{"compound": "6-layer WS₂ with stacking order AbA-CaC-AbA-BcB-CaC-AbA", "system": "site letters run upward through the stack, cations lowercase and anions uppercase", "method": "optB86b-vdW", "remark": "not checked against measurements; this method probably binds layers somewhat too strongly", "interlayer binding energy per interface [meV/Å^2]": 25.13}
{"compound": "4-layer stack of WSi2N4 in AbBcBbA CaAbAaC AbBcBbA BcCaCcB stacking", "system": "site letters run upward through the stack, cations lowercase and anions uppercase", "method": "r²SCAN+rVV10", "remark": "not checked against measurements", "interlayer binding energy per interface [meV/Å^2]": 27.65, "ΔV (top vacuum − bottom vacuum) [mV]": 134.1, "out-of-plane 2D polarization (positive upward) [pC/m]": 1.187}
{"compound": "ZrSSe on ZrSe₂ with the Se plane at the interface (Se-Zr-S upward), sliding from AbC AbC to AbC BcA stacking", "system": "registry given bottom first, anions in caps, strained to a shared lattice constant a", "method": "optB86b-vdW", "remark": "not checked against measurements; sensitive to the choice of valence shells", "Eb in AbC AbC stacking [meV/Å^2]": 23.33, "ΔE_slide out of AbC AbC stacking [meV per unit cell]": 39.15, "sliding barrier normalized by interface area, out of AbC AbC stacking [meV/Å^2]": 3.241, "interlayer slip barrier from AbC BcA stacking [meV per unit cell]": 2.37, "theoretical interlayer shear strength, sliding out of AbC AbC stacking [MPa]": 575}
{"compound": "5L InSe (AbbA/CaaC/AbbA/CaaC/AbbA)", "system": "site letters run upward through the stack, cations lowercase and anions uppercase", "method": "optB86b-vdW", "remark": "not checked against measurements; sensitive to the choice of valence shells", "interlayer binding energy per interface [meV/Å^2]": 18.83}